Silicon dissolved at low concentration in orthorhombic TiTa$_{2}$C$_{3}$ (Immm, No. 71) was studied in DFT (r2SCAN), where its dilute heat of solution of Si equals 2.17 eV, its enthalpy of solution of Si at saturation equals 2.77 eV and its volume change per Si solute atom equals -2.2 Å^3.
Within DFT (r2SCAN), a dilute Si solute in V6C5 (P3112) is found to have a dilute heat of solution of Si of 2.42 eV, an enthalpy of solution of Si at saturation of 2.96 eV and a volume change per Si solute atom of -1.0 Å^3.
Silicon dissolved at low concentration in Ta$_{3}$AlC$_{2}$ MAX phase was studied in DFT (r2SCAN), where its dilute heat of solution of Si equals 0.12 eV, its enthalpy of solution of Si at saturation equals 0.52 eV and its volume change per Si solute atom equals -2.8 Å^3.
Silicon dissolved at low concentration in monoclinic HfTa$_{5}$C$_{5}$ (C2/m, No. 12) was studied in DFT (r2SCAN), where its dilute heat of solution of Si equals 3.10 eV, its enthalpy of solution of Si at saturation equals 3.81 eV and its volume change per Si solute atom equals 10.4 Å^3.
Within DFT (r2SCAN), silicon dissolved at low concentration in rhombohedral HfTaC$_{2}$ (R$\bar{3}$m, No. 166) is found to have a dilute heat of solution of Si of 2.69 eV, an enthalpy of solution of Si at saturation of 3.29 eV and a volume change per Si solute atom of -3.5 Å^3.